Simulation summary

formula  space group  system  expt.  method  remark  result
α-Bi2O5Se  No. 39  -  -  r2SCAN+rVV10  -  theoretical density 7.61 g/cm³; formation energy ΔEcp relative to the most competing phases -52 meV atom⁻¹; cohesive energy 4.01 eV/atom
RhPtBe2  Fm-3m  (210) surface  -  r2SCAN  -  electron work function 4.66 eV
HNdNiSn  No. 62  -  -  r2SCAN+rVV10  4f moments left out; the magnetic order is undecided  maximum magnetic moment on an individual atom 0.11 μB; μ_0M_s 0.03 T; modulus of the electron spin polarization P(EF) 33 %; energetic preference for ferromagnetism over the lowest-lying alternative ordering 1 meV per magnetic atom
LiRbS  No. 129  -  -  r2SCAN  -  minimum anti-site pair energy 2.42 eV
LaCOB  No. 8  -  -  r2SCAN  without LO-TO splitting  highest phonon wavenumber at q = 0 (without LO–TO splitting) 1345 cm-1
Al4Co3  No. 166  (11-20) surface plane  -  r2SCAN  -  electron work function 4.66 eV
BaO2Sn  No. 14  -  -  G0W0@r2SCAN  -  calculated G0W0 band gap 2.74 eV
Ca2Ni2Zn  No. 71  -  -  r2SCAN+rVV10  -  elongation ratio of the Wulff shape 1.09; flatness of the minimum-surface-energy crystal shape 1.14; area fraction of the dominant facet family in the Wulff shape 28 %; Wulff-shape surface energy Σγ_hkl A_hkl/ΣA_hkl 1.073 J m⁻²; formation energy of a 5 nm nanoparticle -0.027 eV/atom; sphericity of the Wulff shape 0.95
Pt2SrZn4  No. 136  (100) surface plane  -  r2SCAN  -  electron work function 2.60 eV
anti-NiAs-type niobium mononitride  -  (10-10) surface plane  NbN (phase not stated): work function 3.92 eV  PBEsol  -  electron work function 3.67 eV
MoRuV2  No. 225  -  -  PBEsol  -  modulus of rigidity 121 GPa; tensile modulus 316 GPa
Co6GaMn5  No. 71  -  -  r2SCAN  -  maximum magnetic moment on an individual atom 2.97 μB; μ_0M_s 1.70 T; modulus of the electron spin polarization P(EF) 89 %; energetic preference for ferromagnetism over the lowest-lying alternative ordering 32 meV per magnetic atom